Simulation summary

PBEsol ΔSCF on r2SCAN geometries run on alpha-quartz SiO2 in P3_221, N–Ge defect pair (N_O–Ge_Si), charge -1, atom: O with 1 Si at 1.60 Å and 1 Ge at 1.79 Å, 1.8 Å from the defect (remark: such values missed their lab check) finished: E_B(O 1s) − E_B(O 1s, perfect crystal) = -1.73 eV
HSE06 ΔSCF on r2SCAN geometries run on low-density non-crystalline InGaZnO4 (mass density 5.24 g/cm³), O atom (of a hydroxyl; neighbours Zn at 1.95 Å (which has 4 O), Zn at 2.07 Å (4 O), In at 2.35 Å (6 O); H at 0.969 Å; 0.97 Å from the defect) at interstitial H (charge +1; as a hydroxyl; nearest metals Zn at 2.4 Å, Zn at 2.5 Å, In at 2.7 Å, Ga at 3.5 Å and In at 3.6 Å) (remark: a learned potential made the glass; without the cell's charged background, about 0.2 eV higher per unit of positive charge) finished: XPS chemical shift ΔE_b of the O 1s level relative to its mean in the defect-free film = 2.07 eV
PBEsol ΔSCF on r2SCAN+rVV10 geometries run on pristine (110) facet of rutile-type TiO2, O atom (in ClMoO2; bonded to Mo, and to Ti of the surface) of the adsorbed product of the step MoO2Cl2 → MoO2Cl* + Cl*, surface concentration Γ = 0.87 nm⁻² (remark: not checked against measurements; the product may have lower forms) finished: chemical shift ΔE_b of the oxygen 1s binding energy relative to oxygen bonded to molybdenum in MoO2Cl2 vapour = -2.15 eV
LAK ΔSCF on r2SCAN geometries run on In-Ga-Zn oxide (amorphous, 2:1:3 metal atomic ratio), O atom (neighbours Ga at 1.93 Å (which has 4 O), Zn at 2.02 Å (3 O), Zn at 2.13 Å (4 O), In at 2.14 Å (5 O); 2.79 Å from the defect) at an O vacancy holding one H (charge +1; as H on metal; the missing O was bonded to 1 In, 1 Ga and 2 Zn; nearest metals Ga at 1.8 Å, Zn at 2.0 Å, Zn at 2.4 Å, In at 2.6 Å and Zn at 3.5 Å) (remark: not checked against measurements; a learned potential made the glass; without the cell's charged background, about 0.2 eV higher per unit of positive charge) finished: XPS chemical shift ΔE_b of the O 1s level relative to its mean in the defect-free film = 0.75 eV
HSE06 ΔSCF run on Al2O3/SiO2 on Si(001), O atom (bonded to 2 Si at 1.61 to 1.67 Å with an angle of 139°; 1.6 Å from the defect's centre; at the Si/SiO2 interface at the channel's lower face) at a Si dangling bond (backed by two Si and one O) (charge +1; 0.9 Å into the Si from the Si/SiO2 interface at the channel's lower face) in a stack (remark: atoms' shifts narrowly missed their lab check; one small model of the interface) finished: O 1s XPS peak shift on the binding-energy scale, measured from the mean position inside the defect-free amorphous SiO2 covering the top of the channel = -0.50 eV
HSE06 ΔSCF run on SiO2 on Si(001) under 1.5% biaxial tension, O atom (bonded to 2 Si at 1.63 to 1.68 Å with an angle of 121°; 3.3 Å from the defect's centre; 0.5 Å into the Si from the interface) at a Si dangling bond (backed by three Si, a model of the Pb1 centre) (charge 0; spin moment 1 μB; 1.1 Å into the Si from the interface) in a stack (remark: atoms' shifts narrowly missed their lab check; one small model of the interface; the mean of any spin-split line) finished: O 1s chemical shift relative to the same atom in the absence of the defect = -0.01 eV
r2SCAN ΔSCF run on alpha-Al2O3, O–O defect pair (O_i–O_i), charge -2, atom: O with 4 Al at 1.86 to 1.91 Å and 5 O at 2.22 to 2.39 Å, part of the defect (remark: such values missed their lab check) finished: E_B(O 1s) − E_B(O 1s, perfect crystal) = -2.09 eV, initial-state contribution to the O 1s core-level shift relative to the perfect crystal = -2.13 eV, final-state term of the O 1s CLS (referenced to the defect-free bulk) = 0.04 eV
RPBE ΔSCF on r2SCAN+rVV10 geometries run on clean NiSi(010) surface (indexed in Pnma with b as the shortest axis), O atom (in CO; bonded to C) of reacted Mo(CO)6 (split into C5MoO5 (on Ni and Si) and CO (on Ni)), surface concentration Γ = 0.89 nm⁻² (remark: not checked against measurements; the thin slab distorts; the surface is metastable, as it has a lower form; other products may be lower) finished: O 1s binding energy plus the adsorbate-free surface's work function, minus the 1s binding energy of O bonded to C in gaseous hexacarbonylmolybdenum = -2.31 eV